{"formula": "bare Rh(111) slab", "case": "surface Rh atom (bonded to 9 Rh, and to Cl of the adsorbate; level with the adsorbate-free surface's top heavy atom; one of 6 alike) beside the adsorbed product of the step MoO2Cl* → MoO2* + Cl* (earlier: MoO2Cl2 dissociates at its bond to Cl), coverage 1.01 per nm²", "xc": "r2SCAN ΔSCF on r2SCAN+rVV10 geometries", "remark": "its lab check passed, but had no case like this; the product may have lower forms", "Rh 3d5/2 binding energy (referenced to the Fermi level, calibrated to one measured line) [eV]": 306.91, "Rh 3d5/2 binding energy shift relative to the substrate peak [eV]": -0.31, "initial-state component of the Rh 3d5/2 binding energy shift with respect to the substrate line [eV]": -0.37, "ΔBE_final(Rh 3d5/2) vs. substrate peak [eV]": 0.06}
{"formula": "short-circuited NbN(111)/Ga0.67Sc0.33N(0001)/NbN(111) capacitor with a wurtzite film and N-terminated electrodes", "case": "8 cation planes thick, ordered alloy with zigzag chains of the rarer cation, rock-salt NbN strained to fit the film, abrupt single-domain model, at the interface that the polarization points toward", "xc": "r2SCAN+rVV10", "remark": "not checked against measurements; the electrode is strained by up to 6.2%; an electrode reconstructed", "film–electrode spacing, measured from the outermost cations to the first electrode plane [Å]": 2.01, "corrugation of the electrode plane nearest the film [Å]": 0.03, "Bader charge summed over the near half of the electrode, per interface area [e/nm²]": -2.83, "average Bader charge of the film's outermost N atoms [e]": -1.68, "maximum height of the film's N atoms above its outermost cation plane [Å]": -0.56}
{"formula": "an extra Cd atom in hydrogenated amorphous silicon carbonitride (SiCN:H) with 39% H", "case": "mean over cells' lowest sites", "xc": "r2SCAN", "remark": "not checked against measurements; the glass is a bond-switching model", "(2+/0) defect level above the top of the valence band [eV]": 0.70}
{"formula": "3C-GaP", "case": "phosphorus monovacancy complexed with a gallium monovacancy, charge -1, spin 1/2, about Cs symmetry, nucleus: P with 4 Ga at 2.36 to 2.37 Å, 5.84 Å from the atom with the most spin, mean of 2 alike", "xc": "PBEsol on HSE06 geometries", "remark": "this charge is never the stable one; the isotropic part lacks core polarization; in a test radical the isotropic part was over 25% off the all-electron value", "³¹P Fermi contact hyperfine constant [MHz]": 25.0, "dipolar ³¹P hyperfine coupling T (A∥ = A_iso + 2T) [MHz]": 2.95}
{"formula": "Al2 Au1", "sg": "Fm-3m", "case": "fluorine at an interstitial site, under 1 bar each of HF and H2, if no compound forms", "xc": "RPBE on rescaled r2SCAN geometries", "remark": "not checked against measurements", "log₁₀ ceq (dissolved F atoms per host atom, T = 100 °C)": -18.6, "log₁₀ ceq (dissolved F atoms per host atom, T = 400 °C)": -11.8, "log₁₀ ceq (dissolved F atoms per host atom, T = 800 °C)": -8.6}
{"formula": "initially clean, siloxane-terminated α-quartz SiO2(0001) surface after adsorption of 2.8 HF molecules per nm²", "case": "reaction HF(g) → HF(surface, split or whole), 1.44 nm² cell", "xc": "RPBE//r2SCAN+rVV10", "remark": "not checked against measurements; a rebuilt layer, which a real surface needn't reach", "average ΔE of reaction over the coverage range from zero to the present coverage [eV]": -1.05, "mean differential reaction energy over the coverage step from 1.4 per nm² to this coverage [eV]": -0.94}
{"formula": "amorphous In-Ga oxide (In:Ga = 1:2)", "case": "O atom (neighbours Ga at 1.93 Å (which has 6 O), Ga at 1.97 Å (5 O), Ga at 2.20 Å (4 O), In at 2.21 Å (6 O); 3.07 Å from the defect) at an O vacancy holding one H (charge 0; as H on metal; the missing O was bonded to 2 In and 1 Ga; nearest metals In at 1.8 Å, Ga at 1.9 Å, In at 2.4 Å, Ga at 3.2 Å and Ga at 3.3 Å)", "xc": "r2SCAN", "remark": "not checked against measurements; a learned potential made the glass; it may ionize in a larger cell; this form is never the stable one in HSE06", "isotropic hyperfine interaction constant of the ¹⁷O nucleus [MHz]": -47.2, "¹⁷O hyperfine tensor eigenvalue closest to zero [MHz]": -38.2, "principal ¹⁷O hyperfine coupling constant of intermediate magnitude [MHz]": -38.3, "principal ¹⁷O HFCC (largest in magnitude) [MHz]": -65.2}
{"formula": "Ir", "sg": "Fm-3m", "case": "interstitial F at the 1/2⟨110⟩ edge dislocation, Burgers vector 1/2⟨110⟩, line along ⟨112⟩, glide plane (111), one defect per 9.4 Å of line", "xc": "PBEsol", "nearest-neighbor distance of F in the bulk [Å]": 2, "net charge on the fluorine atom from Löwdin population analysis, in the bulk [e]": -0.38}
{"formula": "a-Si3N4 with 4.3 NH2/nm² and 4.3 NH/nm²", "case": "F atom (bonded to Si of the surface) of reacted SiF4 (split into F3Si (on N) and F (on Si)), coverage 0.86 per nm²", "xc": "HSE06 ΔSCF on r2SCAN+rVV10 geometries", "remark": "its lab check passed, but had no case like this; one small patch, and a learned potential made the glass; the surface is metastable, as it has a lower form; other products may be lower", "binding energy Eb of the fluorine 1s level with respect to the vacuum level of the surface without adsorbates (calibrated to one measured line) [eV]": 689.74}
{"formula": "fcc Cu(311) with a flat, clean surface", "case": "primitive surface cell", "xc": "PBEsol + Boltzmann transport", "remark": "the same calculation in r2SCAN missed its lab check", "1 - p (0 for a specular surface)": 0.471, "surface-scattering contribution to the resistivity–thickness product per surface, thick-film limit, averaged over current directions [μΩ cm nm]": 5.71, "thickness-normalised excess resistivity Δρ·d for one surface of a thick film, current in the [01-1] direction [μΩ cm nm]": 4.76, "thickness-normalised excess resistivity Δρ·d for one surface of a thick film, current in the [2-3-3] direction [μΩ cm nm]": 6.67, "non-specularity 1 − p of electron scattering, unrelaxed geometry (0 if specular)": 0.494, "surface-scattering contribution to the resistivity–thickness product per surface, thick-film limit, for fully diffuse scattering (p = 0) [μΩ cm nm]": 12.14}
{"formula": "bare Ge(100), with buckled dimers (p(2×2))", "case": "reaction SiCl4 → SiCl3* + Cl*, 1.28 nm² cell, gas at 10 Pa", "xc": "transition-state theory on rev-vdW-DF2//r2SCAN+rVV10", "remark": "this method missed its lab check on sticking probabilities; a lower path may exist; the product can fall back, so it assumes a further step that takes 1 s; with estimated vibrations", "log10(net TOF / s⁻¹) at 150 °C, without competing reactions": -0.7, "log10(net TOF / s⁻¹) at 250 °C, without competing reactions": -0.3, "log10(net TOF / s⁻¹) at 350 °C, without competing reactions": -0.8, "log10(net TOF / s⁻¹) at 450 °C, without competing reactions": -2.1}
{"formula": "baddeleyite-type HfO2", "case": "tin-for-hafnium substitution complexed with a carbon-for-oxygen substitution, charge -2, on the O site with 4 Hf at 2.14 to 2.25 Å, atom: Hf with 6 O at 2.08 to 2.27 Å and 1 C at 2.18 Å, 2.2 Å from the defect", "xc": "r2SCAN", "ground-state Bader charge of Hf [e]": 2.52, "defect-induced change in the Bader charge on hafnium [e]": -0.13}
{"formula": "an isolated pair of neutral O and Si atoms", "case": "lowest electronic state found, relative to the separate atoms", "xc": "scalar-relativistic LDA", "remark": "not checked against measurements", "energy relative to the separated atoms at R = 0.35 Å [eV]": 781.3, "energy relative to the separated atoms at R = 0.4 Å [eV]": 549.2, "energy relative to the separated atoms at R = 0.45 Å [eV]": 396.6, "energy relative to the separated atoms at R = 0.5 Å [eV]": 294.0, "energy relative to the separated atoms at R = 0.6 Å [eV]": 174.1, "energy relative to the separated atoms at R = 0.7 Å [eV]": 110.9}
{"formula": "first transition state in the aqueous cleavage of the Si-H bond of Si(OSiH3)3-H (a cluster model of silicon's native oxide) by water (helped by NH3)", "case": "3 further explicit waters, etchant at 1 mol/L, associative path; at this point: Si-O forms and H transfer", "xc": "ωB97M-V/SMD//B3LYP-D4", "Wiberg bond order (WBO) of the silicon–hydrogen bond to the leaving group": 0.83, "intrinsic atomic orbital partial charge on the central silicon atom [e]": 1.61, "leaving-hydrogen IAO charge [e]": -0.21, "WBI(Si–O, forming)": 0.34}
{"formula": "bond scission of adsorbed CH3C(CH3)OH that gives CH3C(CH2)OH* and H* on ruthenium (0001)", "xc": "rev-vdW-DF2", "remark": "not checked against measurements", "ΔrE for separately adsorbed species [eV]": -0.53}
{"formula": "the reaction Ti(CH3)Cl3* + AlCl2* → Ti(CH3)Cl2* + AlCl3* on Al-terminated γ-TiAl(110)", "xc": "optB88-vdW//rev-vdW-DF2", "remark": "this method puts whole depositions too far uphill", "ΔrE for separately adsorbed species [eV]": 0.30}
{"formula": "gas-phase ion-pair formation e⁻ + BMe2(PH3) → BMe(PH3)⁺ (rearranged) + CH3⁻ + e⁻", "xc": "CCSD(T)//ωB97X-D3(BJ)", "remark": "not checked against measurements; a structure keeps a stray imaginary mode", "thermodynamic threshold energy at 0 K [eV]": 9.60}
{"formula": "TiSi2", "sg": "Fddd", "case": "free-standing 0.56 nm diameter [001] nanowire, with a the shortest axis and c the longest, 15 atoms per repeat, as Ti5Si10", "xc": "PBEsol on rescaled r2SCAN geometries", "remark": "this method missed its lab check on elements' work functions; partly reconstructed from the ideal cut", "workfunction ϕ [eV]": 4.25}
{"formula": "Ag-doped Σ5 (210)[001] symmetric tilt grain boundary in bcc Mo", "case": "1.13 solute atoms per nm²", "xc": "PBEsol", "remark": "the same calculation in r2SCAN missed its lab check", "strongest-binding-site segregation energy, relative to the most stable site in bulk Mo (negative if bound) [eV]": -1.08}
{"formula": "fluorinated monoclinic ZrO2(-111), with 18.0 F per nm²", "case": "reaction Zr* + 4 F* + 2 Hacac(g) → Zr vacancy + ZrF2(acac)2(g) + 2 HF(g) at a top Zr atom (originally bonded to already come out onto the surface, 6.4 Å from its site, and has 6 F), in a rebuilt form of the surface, 1.33 nm² cell", "xc": "RPBE//r2SCAN+rVV10", "remark": "r2SCAN+rVV10 missed its lab check on which materials etch; the surface has many rebuilt forms, and lower ones may exist; the surface is metastable, as it has a lower form", "energy change of the overall reaction per etched atom [eV]": 1.21}
{"formula": "HfF4(100) with a single HfF4 unit added", "case": "added Hf atom (originally bonded to 6 F) carrying 1 py (py = pyridine), 1.52 nm² cell", "xc": "r2SCAN+rVV10", "atomic charge of Hf from Bader analysis [e]": 2.86, "total Bader charge of the ligands [e]": 0.19, "displacement of the Hf atom away from the surface [Å]": -0.04, "shortest bond length between the Hf atom and the surface [Å]": 1.97, "residual coordination number of the Hf atom to the surface": 4}
{"formula": "substitutional Sn (Si site) at the (110) twin boundary of NiSi in the MnP structure", "case": "1.47 solute atoms per nm²", "xc": "LAK + Landauer transport", "remark": "the same calculation in r2SCAN missed its lab check on pure metals' clean boundaries; may not be converged", "ΔRA relative to the clean boundary [fΩ m²]": 0.12, "area-normalized resistance [fΩ m²]": 1.31, "R̄ [%]": 44.0, "conductance per area from the Landauer formula [×10¹⁵ S/m²]": 0.3357}
{"formula": "first transition state in the aqueous cleavage of the B-O bond of B(OH)2-OPO(OH)2 (a cluster model of borophosphosilicate glass) by water", "case": "3 further explicit waters, in pure water, associative path; at this point: B-O forms", "xc": "ωB97M-V/SMD//B3LYP-D4", "Wiberg bond order (WBO) of the boron–oxygen bond to the leaving group": 0.82, "intrinsic atomic orbital partial charge on the central boron atom [e]": 0.93, "leaving-oxygen IAO charge [e]": -0.84, "WBI(B–O, forming)": 0.23}
{"formula": "Hf2Si2O5N2 (amorphous)", "case": "reaction Hf-N + NH3 → Hf-NH2 + H-N of one molecule with one Hf-N bond, mean over 3 typical bonds", "xc": "r2SCAN on r2SCAN+rVV10 geometries", "remark": "the same calculation in r2SCAN+rVV10 missed its lab check on reaction energies; a learned potential made the glass; the search is unsure in glasses with a metal; at some sites the attacked bond doesn't fully break; at some sites it includes a lasting rearrangement of the glass", "ΔrE relative to the infinitely separated molecule and glass, negative if exoergic [eV]": 0.70}
{"formula": "zinc-blende InP", "sg": "F-43m", "case": "carbon-for-phosphorus substitution, charge -1, no free-carrier scattering, 1e20 defects/cm³, 300 K, relaxation-time approximation", "xc": "r2SCAN + T-matrix and Boltzmann transport", "remark": "this method missed its lab check on dopants that give free carriers; the defect's scattering is probably a little low", "phonon frequency at 50% cumulative lattice thermal conductivity [THz]": 1.3, "phonon mean free path at 50% cumulative thermal conductivity [nm]": 620}
{"formula": "clean monoclinic ZrO2(-111) surface", "case": "etch step CH3F(g) → CH3 (on 1 O) + F (on 1 Zr) (CH3F breaking its C-F bond), 1.33 nm² cell", "xc": "transition-state theory on HSE06-D3(BJ)//r2SCAN+rVV10", "remark": "not checked against measurements", "log10 r (r in s⁻¹ per free site) from the gas phase at 1 Torr, 25 °C": -16.1, "log10 r (r in s⁻¹ per free site) from the gas phase at 1 Torr, 250 °C": -8.5, "log10 r (r in s⁻¹ per free site) from the gas phase at 1 Torr, 600 °C": -4.2, "base-10 logarithm of the forward rate constant in s⁻¹ at 25 °C, with the adsorbed state as the initial state": -15.7, "base-10 logarithm of the forward rate constant in s⁻¹ at 250 °C, with the adsorbed state as the initial state": -3.8, "base-10 logarithm of the forward rate constant in s⁻¹ at 600 °C, with the adsorbed state as the initial state": 2.6}
{"formula": "Al1 Ni1", "sg": "Pm-3m", "case": "vacancy-mediated rhodium diffusion, on Ni's site, paired with a vacancy of Ni", "xc": "optB86b-vdW on r2SCAN geometries", "remark": "the same calculation in r2SCAN missed its lab check", "diffusion activation energy at constant vacancy concentration [eV]": 2.90}
{"formula": "model Ru native oxide: disordered RuO2 overlayer on Ru(0001), 3.8 OH per nm²", "case": "reaction OH* + BuSH → SBu* + H2O (BuSH = butanethiol), 1.57 nm² cell", "xc": "r2SCAN+rVV10", "remark": "not checked against measurements; one patch of a glass that a learned potential made; other bonds change too", "reaction energy including product desorption, relative to the separated reactants [eV]": -1.05, "energy of desorption of the volatile product [eV]": 1.09}
{"formula": "amorphous In-Ga-Zn oxide (In:Ga:Zn = 1:1:2)", "case": "Zn atom (with a share of the trapped electrons; neighbours O at 1.95, 2.01 and 2.03 Å; nearest metal In at 2.53 Å; 1.66 Å from the defect) at an O vacancy (charge 0; the missing O was bonded to 2 In and 2 Zn; nearest metals Zn at 1.7 Å, In at 2.2 Å, In at 2.6 Å, Zn at 3.0 Å and Ga at 3.1 Å)", "xc": "LAK on r2SCAN geometries", "remark": "such values missed their lab check; a learned potential made the glass; the sign means little, as η is near 1", "C_Q(⁶⁷Zn) [MHz]": 9.9, "quadrupolar asymmetry": 0.87}
{"formula": "amorphous InGaZnO_x (In/Ga/Zn molar ratio 4/1/1)", "case": "O atom (bonded to 3 In and 1 Zn at 2.03 to 2.31 Å), defect-free, quenched sample 2", "xc": "r2SCAN with semicore states", "remark": "such values missed their lab check; a learned potential made the glass", "electric quadrupole coupling constant C_Q of the O-17 nucleus [MHz]": 2.74}
{"formula": "polar orthorhombic (Pca21) ZrO2 with Al on 6.25% of the cation sites and compensating vacancies on 1.56% of the O sites, with the dopants filling adjacent cation planes in turn, normal to the polar phase's b axis", "case": "stress-free, Zr30Al2O63 cell, single domain, axis 1 the long one and 3 along the polarization as counted from fluorite", "xc": "r2SCAN+rVV10", "remark": "not checked against measurements", "elastic modulus C11 [GPa]": 312, "elastic modulus C22 [GPa]": 381, "elastic modulus C33 [GPa]": 383, "elastic modulus C23 [GPa]": 127, "elastic modulus C13 [GPa]": 96, "elastic modulus C12 [GPa]": 128}
{"formula": "β-MoSi2", "sg": "P6_222", "case": "tantalum at an interstitial site", "xc": "DD-RSH-CAM", "remark": "a lower state may be missing; the guest may have taken a host atom's site; a further charge may be stable; this method missed its lab check", "q_max (stable charge states) [e]": 1, "lowest stable charge state [e]": -1}